Calculated properties

* orthorhombic YSc<sub>2</sub>N<sub>3</sub>(100) surface (space group Pmmn, #59), 6.5 Å film: DFT-HSE06 calculated E<sub>gap</sub> 1.95 eV
* tetragonal K<sub>2</sub>CdGeO<sub>4</sub>(100) surface (space group I-4, #82), 8.8 Å film: HISS calculated E<sub>gap</sub> 4.42 eV
* orthorhombic aluminum tetraoxycarbide (space group Cmc2<sub>1</sub>, #36): r2SCAN0 calculated E<sub>gap</sub> 6.17 eV
* monoclinic In<sub>3</sub>GaTeSe<sub>3</sub> (space group Pm, #6), isolated sheet, 2 layers: HSE06+D3(BJ) calculated E<sub>gap</sub> 1.83 eV
* BaIrGeO6 (space group P312): DFT-HSE06 (remark: not the ground state; doubtful) calculated E<sub>gap</sub> 1.08 eV
* η-manganese(II) nitride(110) surface, 5.9 Å film: HSEsol (remark: not the ground state) calculated E<sub>gap</sub> 0.00 eV
* RhPdAs, film, in (10-10) orientation,, about 11 Å thick (on the ordered crystal's own axes), with Ni for the outermost Pd: DFT-PBEsol calculated E<sub>gap</sub> 0.00 eV
* tetragonal TaWMo(110) surface (space group I4mm, #107), 13.5 Å film: DFT-HSE06 calculated E<sub>gap</sub> 0.00 eV
* tetragonal Sc<sub>5</sub>SbTe<sub>4</sub>(100) surface (space group I4/m, #87), 9.2 Å film: DFT-HSE06 calculated E<sub>gap</sub> 0.00 eV
* monoclinic Cd<sub>2</sub>ZnTe<sub>3</sub>(010) surface (space group Cc, #9), 13.5 Å film: DFT-HSE06 calculated E<sub>gap</sub> 2.12 eV
* monoclinic HfZrTi<sub>2</sub>S<sub>8</sub> (space group C2/m, #12): HSE06+D3 calculated E<sub>gap</sub> 1.13 eV
* Ni2In2Bi (space group P3m1), (11-20) surface, 4.4 Å film: DFT-HSE06 calculated E<sub>gap</sub> 0.00 eV